According to r2SCAN on r2SCAN+rVV10 geometries, a surface N atom (bonded to 2 H and Si, and to Al of the adsorbate; donating 2 H bonds to N; level with the adsorbate-free surface's top heavy atom) beside intact adsorbed AlMeCl2 on β-Si3N4 (0001) with surface densities of 6.0 nm⁻² for NH2 and 6.0 nm⁻² for NH (adsorbate coverage of 0.67 per nm²) has a ground-state Bader charge of N of -1.76 e and a Bader atomic charge q(N) in the core-hole final state, hole charge counted of -1.52 e. At the r2SCAN on r2SCAN+rVV10 geometries level, an N atom (bonded to 2 N) of intact adsorbed benzotriazole on surface of dried amorphous SiO2, with exposed Si atoms under strain and 1.4 free OH per square nanometre (adsorbate coverage of 0.69 per nm²) (remark: one small patch, and a learned potential made the glass; the surface is metastable, as it has a lower form) shows a ground-state Bader charge of N of 0.02 e. According to r2SCAN on r2SCAN+rVV10 geometries, a surface N atom (bonded to H and 3 Al; level with the adsorbate-free surface's top heavy atom; one of 2 alike) beside reacted H2O2 (split into O2 (on Al) and 2 × H (on N)) on bare AlN (10-10) substrate (adsorbate coverage of 1.08 per nm²) (remark: other products may be lower) has a ground-state Bader charge of N of -2.03 e, a Bader atomic charge q(N) in the core-hole final state, hole charge counted of -1.60 e and a range of initial-state N 1s core-level shifts among like atoms (max − min) of 0.15 eV. At the r2SCAN on r2SCAN+rVV10 geometries level, an N atom (in C11H24HfN3, which has no bond to the surface; bonded to 2 C and Hf; one of 2 alike) of reacted HfCp(NMe2)3 (turned into C11H24HfN3 (with H from the slab, with no bond to the surface)) on Ru(0001), with a full layer of H in fcc hollows (coverage 0.99 per nm²) (remark: other products may be lower) shows a ground-state Bader charge of N of -1.27 e. According to r2SCAN on r2SCAN+rVV10 geometries, an N atom (bonded to 2 C and Sn, and to Hf of the surface) of intact adsorbed Sn(NMe2)4 on a-HfO2 with OH coverage of 6.7 nm⁻² (adsorbate coverage of 0.84 per nm²) (remark: one small patch, and a learned potential made the glass; at best metastable, as a reacted form is lower; a bond of the surface opens) has a ground-state Bader charge of N of -1.25 e, a Bader atomic charge q(N) in the core-hole final state, hole charge counted of -1.19 e and an adsorbate Bader electron gain in the core-hole state (overstates charge transfer) of 0.17. At the r2SCAN meta-GGA level, P on N's site next to P on N's site in wurtzite GaN [P63mc] (charge 0) shows a Bader effective charge of an individual N atom at a distance of 4.9 Å from the defect center of -1.61 e. At the r2SCAN on r2SCAN+rVV10 geometries level, an N atom (bonded to 2 H, and to Si and Co of the surface) of intact adsorbed NH2 on adsorbate-free CoSi2(111) cut to expose an intact Si-Co-Si sandwich layer (adsorbate coverage of 0.91 per nm²) shows a ground-state Bader charge of N of -1.54 e, a Bader atomic charge q(N) in the core-hole final state, hole charge counted of -1.40 e and an adsorbate Bader electron gain in the core-hole state (overstates charge transfer) of 0.44. At the r2SCAN meta-GGA level, cleavage along a (111) plane decorated with N interstitials in Al [Fm-3m] (1 N per 4 primitive in-plane unit cells (planar density 3.63 × 10¹⁴ cm⁻²), electrically neutral cell, cleaved between layers initially 2.30 Å apart, N on the relaxed fracture surface) shows a QTAIM atomic charge q(N) of -2.30 e, a closest N-Al contact of 1.826 Å and a signed perpendicular distance Δz of N above the outermost atom of the host of 0.72 Å.